[DFT (r2SCAN)] YScAs (#129), (101) face, 10.8 Å thick: work function = 2.84 eV
[hybrid DFT (HSE06)] SrO (#194), (10-11) face, 11.9 Å thick: surface energy = 0.98 J m⁻²